PBEsol gives the (110) facet of orthorhombic MoPt₃ (Pmmm) (9.0 Å thin film) a WF of 5.41 eV.

HSE06 predicts that the (112̄0) facet of rhombohedral ZrV₃C₄ (R3̄m) (4.5 Å thin film) has a WF of 4.06 eV.

r2SCAN gives the (100) facet of orthorhombic Ti₃PdAl₂ (Cmmm) (3.8 Å thin film) a WF of 3.87 eV.

r2SCAN predicts that a (010)-cut slab of HfAuN (about 10 Å thick, orientation given in the ordered crystal's axes, with silver in place of the outermost gold) has a WF of 3.65 eV.

TASK gives the (100) facet of orthorhombic K₂PdTe₂ (Immm) (8.0 Å thin film) (remark: doubtful) a WF of 2.93 eV.

r2SCAN predicts that the (112̄0) facet of rhombohedral Ni₃Ag₃Sn₂ (R3̄m) (10.9 Å thin film) has a WF of 4.58 eV.

r²SCAN+SOC predicts that the (100) surface of CaZrP (P4/nmm) (14.4 Å film) has a WF of 3.46 eV.

HSEsol predicts that the (112̄0) facet of rhombohedral ordered Ag₃In₀.₅Al₀.₅ (R3̄) (3.8 Å thin film) has a WF of 4.36 eV.

HISS predicts that the (112̄0) facet of rhombohedral CaYSeS (R3m) (5.9 Å thin film) has a WF of 2.24 eV.

r²SCAN+SOC predicts that the (110) facet of cubic ZrRuRhGa (F4̄3m) (4.4 Å thin film) has a WF of 4.13 eV.

TASK predicts that the (100) facet of tetragonal HfAsP (P4/nmm) (7.2 Å thin film) has a WF of 4.26 eV.

r2SCAN predicts that a (010)-cut slab of Sr₃Al₂Ge₂ (film thickness ~7 Å) has a WF of 3.38 eV.

PBEsol gives the (101̄0) facet of hexagonal MgSn₅ (P6̄2m) (19.7 Å thin film) a WF of 4.10 eV.

BLYP predicts that the (110) facet of tetragonal Mg₄Rh₅Ge (P4/mmm) (4.3 Å thin film) has a WF of 3.35 eV.

r2SCAN predicts that the (001) surface of Nb2Sn (I4/mmm) (18.1 Å film) has a WF of 3.62 eV.

TM gives the (100) facet of tetragonal MgLaCu₂Al (I4̄m2) (8.3 Å thin film) a WF of 3.46 eV.